Task: estimate the rMS-RPBEl result for AlSc4As3Se3 (space group Pmm2, #25).
Answer: energy of mixing ΔE_mix (reference states: Al5As3Se3 and Sc5As3Se3, both in space group Pmm2) 4.396 meV/atom